Calculated properties

- Ba2TiNb2WO12 [P1]: r2SCAN+rVV10 ΔH_f -3.10 eV per atom
- Mg3MoN4 [P-43m]: r2SCAN meta-GGA ΔH_f -0.94 eV per atom
- MgCd₂As₂ [Ibca]: r2SCAN meta-GGA ΔH_f -0.37 eV per atom
- TlCuO [P2₁/c]: r2SCAN+U ΔH_f -0.62 eV per atom
- RbPbAt₃ [R3c]: r2SCAN+rVV10 ΔH_f -0.91 eV per atom
- InSb₃O₆ [I-42m]: r2SCAN+rVV10 ΔH_f -1.52 eV per atom
- SnBi₆Sb₂Se [R3m]: r2SCAN+rVV10 ΔH_f -0.08 eV per atom
- BaLa₂Se₄ [I-42d]: HSE06 hybrid DFT ΔH_f -2.29 eV per atom
- TlBi₃Te₂I₆ [C2]: r2SCAN+rVV10 ΔH_f -0.46 eV per atom
- Cr₂ZrVO₆ [P-31c]: r2SCAN meta-GGA ΔH_f -2.74 eV per atom
- RuBe₃ [I4mm]: r2SCAN meta-GGA ΔH_f -0.36 eV per atom
- W₂Mo₂P₃Te₂ [R3m]: r2SCAN+D4 ΔH_f -0.43 eV per atom
- HfNbV₄ [F-43m]: r2SCAN meta-GGA ΔH_f 0.00 eV per atom
- MnSiN₂ (manganese silicon nitride) [Pmc2₁]: r2SCAN meta-GGA ΔH_f -1.00 eV per atom
- Cs₄NiPdBiP₃ [Amm2]: r2SCAN meta-GGA ΔH_f -0.58 eV per atom
- TlHg₃Cd₃SnAs₃Se₁₂ [R3]: r2SCAN+rVV10 ΔH_f -0.36 eV per atom